| Formula | Space group | Case | Theory | Remark | Result |
|---|---|---|---|---|---|
| perovskite CaZrO3 | - | (111) film at +2% biaxial strain, space group P21/c | DD-PBE0 on r2SCAN+rVV10 geometries | not checked against measurements | theoretical E$_g$ 6.0 eV |
| InGaZnO$_4$ in the amorphous state | - | O atom (neighbours Ga at 1.79 Å (which has 3 O), Zn at 1.94 Å (4 O), Zn at 1.95 Å (4 O); 3.01 Å from the defect) at an O vacancy (charge +1; the missing O was bonded to 2 Ga and 1 Zn; nearest metals Ga at 1.7 Å, Zn at 1.9 Å, In at 2.8 Å, Ga at 2.8 Å and In at 3.4 Å) | LAK on r2SCAN geometries | not checked against measurements; a learned potential made the glass; this form is never the stable one in HSE06 | ¹⁷O isotropic hyperfine coupling constant -43.5 MHz; principal ¹⁷O HFCC (smallest in magnitude) -30.5 MHz; intermediate-magnitude principal value of the ¹⁷O hyperfine tensor -31.0 MHz; ¹⁷O hyperfine coupling A$_{zz}$ (largest-magnitude principal value) -69.1 MHz |
| zincite (zinc(II) oxide) | - | Co substituting for Zn ($\mathrm{Co_{Zn}}$), charge 0, spin 3/2, about C3v symmetry, nucleus: O with 4 Zn at 1.97 to 1.98 Å, 4.98 Å from the atom with the most spin, mean of 9 alike | DD-PBE0 on HSE06 geometries | - | ¹⁷O isotropic hyperfine coupling constant -0.42 MHz; anisotropic ¹⁷O hyperfine coupling constant b (A∥ = a + 2b) -0.15 MHz; ¹⁷O nuclear quadrupole coupling e²Qq/h 0.07 MHz; Voronoi atomic spin population ρ 0.001 electrons |
| beta-gallia | No. 12 | N substituting for O ($\mathrm{N_{O}}$), charge +2, spin 1/2, on the O site with 3 Ga at a mean 1.91 Å, about C1 symmetry, nucleus: O with 1 N at 1.35 Å and 1 Ga at 1.96 Å, 1.35 Å from the atom with the most spin | DD-PBE0 on HSE06 geometries | - | ¹⁷O isotropic hyperfine coupling constant -29.5 MHz; anisotropic ¹⁷O hyperfine coupling constant b (A∥ = a + 2b) -43.5 MHz; ¹⁷O nuclear quadrupole coupling e²Qq/h -11.2 MHz; Voronoi atomic spin population ρ 0.238 electrons |
| amorphous HfO2 with 6.7 OH per nm² | - | reaction O-H* + AlMe2(OiPr) → O-AlMe2* + iPrOH (AlMe2(OiPr) = isopropoxodimethylaluminium), 1.19 nm² cell, gas at 10 Pa | transition-state theory on rev-vdW-DF2//r2SCAN+rVV10 | this method missed its lab check on sticking probabilities; one patch of a glass that a learned potential made | log10 of the reactive sticking coefficient at 250 °C 0.0 |
| Mo(NH$_2$)I$_2$(ad) → Mo(NH)I$_2$(ad) + H(ad) on β-Mo$_2$N(001) (Mo/N-terminated) | - | - | harmonic transition-state theory on rev-vdW-DF2 | this method missed its lab check on barriers; the program warned about an electronic state | log10 of the forward rate constant in s⁻¹ at 200 °C 1.0; log10 of the forward rate constant in s⁻¹ at 300 °C 3.2; log10 of the forward rate constant in s⁻¹ at 400 °C 4.8; log10 of the reverse reaction rate per site in s⁻¹ at unit coverages and 300 °C 1.2 |
| substitutional defect Re_W in an unsupported 2H-WSe$_2$ sheet one monolayer thick | - | - | rev-vdW-DF2 | such values missed their lab check | (+1/0) thermodynamic transition level above the valence band edge 0.96 eV; (+1/0) thermodynamic transition level below the conduction band edge 0.63 eV; ε(+1/0) vs. vacuum -4.35 eV; (0/-1) thermodynamic transition level above the valence band edge 1.61 eV; (0/-1) thermodynamic transition level below the conduction band edge -0.01 eV; ε(0/-1) vs. vacuum -3.70 eV |
| self-trapped holes (a peroxide at charge +2) in amorphous In-Ga oxide (In:Ga = 1:2) | - | on atoms within a few Å of an O site at the top of the valence band, originally bonded to In at 2.02 Å, In at 2.08 Å, In at 2.12 Å, Fermi level at the conduction band minimum, against the perfect film | r2SCAN | a learned potential made the glass; not checked against measurements, and a related check on crystals missed; one site in one model | charged-state formation energy (q = +2) 3.41 eV |
| OH-terminated α-cristobalite SiO$_2$(101), 4.9 single SiOH/nm² | - | reaction O-Si(nPr)Cl2* + H2O → O-SiCl2(OH)* + C3H8 (co-reactant's ligand exchange; following O-H* + Si(nPr)Cl3 → O-Si(nPr)Cl2* + HCl; the grafted Si is bonded to one O of the surface), in-plane supercell area 1.63 nm² | r2SCAN+rVV10 | - | ZPE contribution to the surface reaction barrier E$_a$, referenced to the adsorbed reactant -0.11 eV; difference in zero-point energy between the transition state and the separated reactants -0.01 eV; ZPE(adsorbed state before reaction) − ZPE(separated reactants) 0.10 eV; ZPE correction to the reaction energy, separated reactants → separated products 0.05 eV |
| otherwise clean Si$_{0.5}$Ge$_{0.5}$(001) in its 2×1 reconstruction | - | reaction H* + H* → H2(g) (recombinative desorption) at the two atoms of one dimer (Si-H and Si-H), in-plane supercell area 2.46 nm² | rev-vdW-DF2//r2SCAN+rVV10 | not checked against measurements; one random arrangement of the alloy | E$_{rxn}$ to fully separated products 1.71 eV; reaction energy, final state = products on the surface before desorption 1.65 eV; energy required to desorb the gaseous product 0.06 eV |
| Mo(110) with half a monolayer of O adsorbed at three-fold hollows in a (2×1) pattern | - | surface O atom (bonded to 3 Mo, and to Ru of the adsorbate; 0.1 Å above the adsorbate-free surface's top heavy atom) beside reacted tricarbonyl(2,3-dimethylbutadiene)ruthenium (split into C8H10O2Ru (on Mo and O) and CO (on Mo)), 0.89 nm⁻² coverage | RPBE ΔSCF on r2SCAN+rVV10 geometries | its lab check passed, but had no case like this; other products may be lower | O 1s binding energy (referenced to the Fermi level, calibrated to one measured line) 530.51 eV |
| cubic gallium(III) arsenide | - | Al interstitial ($\mathrm{Al_{i}}$), in the energetically most favorable arrangement on its migration route | r2SCAN | this method missed its lab check | V$_{rel}$ (q = +3, E$_F$ = VBM) 26.2 Å³; relaxation volume ΔV$_{rel}$ of the +3 charge state, Fermi energy at the conduction band edge 79.4 Å³ |